DFT results

sodium titanium nickel hydride (Na2TiNiH6) (space group P4/mmm) / GGA-PBEsol (remark: the magnetic order is undecided) / largest atomic magnetic moment: 0.15 μ_B / saturation magnetic polarisation Js: 0.04 T / spin polarization ratio at the Fermi energy (absolute value): 13 % / energy change from FM to the most stable non-FM ordering: 2 meV per magnetic atom